{"compound": "Ta at the Σ5 (310)[001] symmetric tilt grain boundary in fcc Ir", "system": "substituting for Ir, 1.07 solute atoms per nm²", "method": "r2SCAN", "min. Ta-Ir interatomic distance, d_min [Å]": 2.65, "net Bader charge of the Ta solute atom [e]": 1.79, "increase in normal expansion over the pure, solute-free grain boundary [Å]": 0.01}